{"formula": "hexagonal W3MoSe8", "sg": "#187", "xc": "r²SCAN+rVV10", "mass density [g/cm^3]": 8.57, "E_hull (compound itself excluded from the hull) [meV per atom]": 1, "energy of cohesion [eV/atom]": 5.05}
{"formula": "SrAg2Ga", "sg": "Pnma", "xc": "r2SCAN", "mass density [g/cm^3]": 6.86, "E_hull (compound itself excluded from the hull) [meV per atom]": 49, "energy of cohesion [eV/atom]": 2.90, "electronic density of states at the Fermi level N(E_F) [per eV per atom]": 0.32}